Computed values

[r²SCAN] La3YSc4O12 (No. 6): energy separation between the two highest valence bands = 0.00 eV